rutile tin dioxide, Al_Sn-Nb_Sn pair, charge +1, spin 1/2, about Cs symmetry, nucleus: Sn with 6 O at 2.03 to 2.25 Å, 2.25 Å from the atom with the most spin / HSE06 (remark: the isotropic part lacks core polarization) / isotropic ¹¹⁹Sn hyperfine coupling a: 81.6 MHz / axial ¹¹⁹Sn hyperfine coupling b (A∥ = a + 2b): 5.62 MHz